Q: What does DFT (r2SCAN) give for CsRhCdH6 (space group P312, #149)?
A: The mean atoms-in-molecules (AIM) basin volume for Cs is 40.1 Å^3, the mean atoms-in-molecules (AIM) basin volume for Rh is 18.1 Å^3, the mean atoms-in-molecules (AIM) basin volume for Cd is 19.7 Å^3 and the mean atoms-in-molecules (AIM) basin volume for H is 8.8 Å^3.

Q: What does r²SCAN+rVV10 give for ordered Y3AsTe1.5Se0.5 (space group C2/m, #12)?
A: The mean atoms-in-molecules (AIM) basin volume for Y is 16.5 Å^3, the mean atoms-in-molecules (AIM) basin volume for As is 33.8 Å^3, the mean atoms-in-molecules (AIM) basin volume for Te is 40.0 Å^3 and the mean atoms-in-molecules (AIM) basin volume for Se is 32.2 Å^3.

Q: What does DFT (r2SCAN) give for Y2InSi2 (space group P4/mbm, #127)?
A: The mean atoms-in-molecules (AIM) basin volume for Y is 16.3 Å^3, the mean atoms-in-molecules (AIM) basin volume for In is 26.7 Å^3 and the mean atoms-in-molecules (AIM) basin volume for Si is 24.8 Å^3.

Task: estimate the DFT (r2SCAN) result for Na6O(SeO4)2 (space group Fm-3m, #225).
Answer: mean atoms-in-molecules (AIM) basin volume for Na 9.1 Å^3, mean atoms-in-molecules (AIM) basin volume for Se 8.5 Å^3 and mean atoms-in-molecules (AIM) basin volume for O 18.6 Å^3

Task: estimate the DFT (r2SCAN) result for PaPuO6 (space group I4/m, #87).
Answer: mean atoms-in-molecules (AIM) basin volume for Pa 16.8 Å^3, mean atoms-in-molecules (AIM) basin volume for Pu 13.4 Å^3 and mean atoms-in-molecules (AIM) basin volume for O 17.3 Å^3

Task: estimate the DFT (r2SCAN) result for LiBa3Os2O9 (space group P63/mmc).
Answer: mean atoms-in-molecules (AIM) basin volume for Li 3.2 Å^3, mean atoms-in-molecules (AIM) basin volume for Ba 22.0 Å^3, mean atoms-in-molecules (AIM) basin volume for Os 10.0 Å^3 and mean atoms-in-molecules (AIM) basin volume for O 13.0 Å^3

Q: What does DFT (r2SCAN) give for yttrium aluminium monoclinic (Y4Al2O9)?
A: The mean atoms-in-molecules (AIM) basin volume for Y is 12.7 Å^3, the mean atoms-in-molecules (AIM) basin volume for Al is 3.6 Å^3 and the mean atoms-in-molecules (AIM) basin volume for O is 16.2 Å^3.

Task: estimate the DFT (r2SCAN) result for Ca2Mg(BO3)2 (space group C2/m, #12).
Answer: mean atoms-in-molecules (AIM) basin volume for Ca 11.5 Å^3, mean atoms-in-molecules (AIM) basin volume for Mg 4.5 Å^3, mean atoms-in-molecules (AIM) basin volume for B 1.5 Å^3 and mean atoms-in-molecules (AIM) basin volume for O 13.9 Å^3

Q: What does r²SCAN+rVV10 give for C2H4N4 (space group Cc, #9)?
A: The mean atoms-in-molecules (AIM) basin volume for C is 8.5 Å^3, the mean atoms-in-molecules (AIM) basin volume for H is 5.4 Å^3 and the mean atoms-in-molecules (AIM) basin volume for N is 13.3 Å^3.

Q: What does r²SCAN+rVV10 give for AgTaTe4 (space group P-1, #2)?
A: The mean atoms-in-molecules (AIM) basin volume for Ag is 21.3 Å^3, the mean atoms-in-molecules (AIM) basin volume for Ta is 14.9 Å^3 and the mean atoms-in-molecules (AIM) basin volume for Te is 30.7 Å^3.

Task: estimate the DFT (r2SCAN) result for TiTa2Mo6 (space group P-31m, #162).
Answer: mean atoms-in-molecules (AIM) basin volume for Ti 10.4 Å^3, mean atoms-in-molecules (AIM) basin volume for Ta 15.4 Å^3 and mean atoms-in-molecules (AIM) basin volume for Mo 17.3 Å^3

Q: What does r²SCAN+rVV10 give for SnGe2I6 (space group C2/m, #12)?
A: The mean atoms-in-molecules (AIM) basin volume for Sn is 24.6 Å^3, the mean atoms-in-molecules (AIM) basin volume for Ge is 19.5 Å^3 and the mean atoms-in-molecules (AIM) basin volume for I is 45.5 Å^3.